| formula | space group | system | functional | remark | result |
|---|---|---|---|---|---|
| cubic boron monoarsenide | F-43m, #216 | under uniaxial tension along [110], all other stress components relaxed | r²SCAN | - | [001] lateral strain at a longitudinal tensile strain of 15% -3.6 %; [001] lateral strain at a longitudinal tensile strain of 17.5% -4.4 %; [001] lateral strain at a longitudinal tensile strain of 20% -5.2 %; [001] lateral strain at a longitudinal tensile strain of 22.5% -6.1 %; [001] lateral strain at a longitudinal tensile strain of 25% -7.1 %; [001] lateral strain at a longitudinal tensile strain of 27.5% -8.2 % |
| cubic elemental silicon | Fd-3m, #227 | constant hydrostatic P = −2 GPa, tension ∥ [111], other σij relaxed, σ and ε referenced to the state under P alone | r²SCAN | - | transverse strain perpendicular to the loading direction and to [1-10] at 15% tensile strain -1.2 %; transverse strain perpendicular to the loading direction and to [1-10] at 17.5% tensile strain -1.2 %; transverse strain perpendicular to the loading direction and to [1-10] at 20% tensile strain -1.3 % |
| cubic ruthenium monosilicide | Pm-3m, #221 | under uniaxial tension along [100], all other stress components relaxed | r²SCAN | past the first instability in r2SCAN | [010] lateral strain at a longitudinal tensile strain of 8.8% -2.0 %; [010] lateral strain at a longitudinal tensile strain of 10% -2.3 %; [010] lateral strain at a longitudinal tensile strain of 10.9% -2.7 %; [010] lateral strain at a longitudinal tensile strain of 12.5% -3.2 %; [010] lateral strain at a longitudinal tensile strain of 15% -4.2 % |
| SiO2 | P3121 | α-quartz structure, in tension along [10-10], other stresses relaxed | r²SCAN | past the peak, where the crystal may have given way | [-12-10] lateral strain at a longitudinal tensile strain of 45% -2.7 % |
| GaAs | F-43m | ordered alloy with P on 1 of 4 As sites, neutral Ga4As3P cell of symmetry P-43m, in tension along [111], other stresses relaxed | r²SCAN | - | [1-10] lateral strain at a longitudinal tensile strain of 1% -0.2 %; [1-10] lateral strain at a longitudinal tensile strain of 2.5% -0.4 %; [1-10] lateral strain at a longitudinal tensile strain of 5% -0.8 %; [1-10] lateral strain at a longitudinal tensile strain of 7.5% -1.0 %; [1-10] lateral strain at a longitudinal tensile strain of 10% -1.2 %; [1-10] lateral strain at a longitudinal tensile strain of 12.5% -1.3 % |